- TiAl2 (space group I41/amd): DFT-r2SCAN calculated band gap 0.00 eV
- Ba4PbBi3O12 (space group P-1, #2): DFT-r2SCAN calculated band gap 0.00 eV
- SrSn3O2F10 (space group C2/m, #12): DFT-HSE06 calculated band gap 5.42 eV
- Cd3BeTe4 (space group P-43m, #215): DD-r2SCANH with spin-orbit coupling calculated band gap 2.14 eV